{"formula": "La2Mn2O3S2", "sg": "#139", "xc": "HSE06", "remark": "not the ground state", "calculated band gap [eV]": 2.32}
{"formula": "LaIBr2", "sg": "#36", "xc": "LDA", "calculated band gap [eV]": 2.43}
{"formula": "RuIr3 intermetallic", "sg": "#65", "xc": "HSE12", "calculated band gap [eV]": 0.00}
{"formula": "copper aluminum tin oxide CuAlSn2O6", "sg": "#146", "case": "at 16 GPa", "xc": "LDA", "calculated band gap [eV]": 0.00}
{"formula": "Y2PdSn intermetallic", "sg": "#38", "case": "on the lattice of Y2PdGe", "xc": "r2SCAN", "calculated band gap [eV]": 0.00}
{"formula": "WAl", "sg": "P63/mmc", "case": "on the lattice of TaAl", "xc": "HSE06", "calculated band gap [eV]": 0.00}
{"formula": "copper mercury lead sulfide Cu2HgPbS4", "sg": "#121", "case": "at 1 GPa", "xc": "LDA", "calculated band gap [eV]": 0.00}
{"formula": "Mg2TiAl intermetallic", "sg": "#123", "case": "on the lattice of Mg2TiSn", "xc": "HSE06", "calculated band gap [eV]": 0.00}